## clean RuAl(110), Br atom (bonded to Ti, and to Ru of the surface; one of 4 alike) of intact adsorbed TiBr4, at a coverage of 1.00/nm²
r²SCAN on r²SCAN+rVV10 geometries results
remark: partly dissociated, with a bond stretched by over 18%; at best metastable, as a reacted form is lower
Bader charge of Br (ground state): -0.53 e
Bader charge of Br (with the core hole, counting its charge): 0.00 e
adsorbate's gain of Bader electrons with the core hole (which overstates the charge transfer): 0.62
range of the initial-state Br 3d5/2 shifts over the like atoms (highest less lowest): 0.30 eV

## hydroxylated m-HfO₂(1̄11) with terminal and bridging OH coverages of 2.3 and 2.3 nm⁻², Br atom (in Br3Hf; bonded to Hf) of reacted HfBr4 (split into Br3Hf (on Hf and O) and Br (on Hf)), at a coverage of 0.76/nm²
r²SCAN on r²SCAN+rVV10 geometries results
remark: other products may be lower
Bader charge of Br (ground state): -0.59 e
Bader charge of Br (with the core hole, counting its charge): 0.13 e
adsorbate's gain of Bader electrons with the core hole (which overstates the charge transfer): 0.21